Simulation summary

Within r²SCAN, a-Zr19.5La9.4Hf4.2Si1.7O65.1 (remark: a learned potential made the glass) is found to have a static dielectric constant of 22.2.

Within r²SCAN, a-Si32.3Ca7.6O36.1N24.1 (remark: a learned potential made the glass) is found to have a static dielectric constant of 8.28.

amorphous Hf81Zr19 oxide was studied in r²SCAN (remark: a learned potential made the glass), where its static dielectric constant equals 20.5.

Within r²SCAN, a-Ba11.1Hf10Si7.5Nb7.2O64.2 (remark: a learned potential made the glass) is found to have a static dielectric constant of 13.4.

a-Si28.3Ca7.7B6.9O22.3N34.9 was studied in r²SCAN (remark: a learned potential made the glass), where its static dielectric constant equals 7.67.

amorphous Zn36In31Ga22Si11 oxide was studied in r²SCAN (remark: a learned potential made the glass), where its static dielectric constant equals 12.8.

Within r²SCAN, amorphous Ge32As14Se54 (remark: a learned potential made the glass) is found to have a static dielectric constant of 12.1.

Within r²SCAN, a-Hf24.7Y5.8Zr3.8O65.7 (remark: a learned potential made the glass) is found to have a static dielectric constant of 22.2.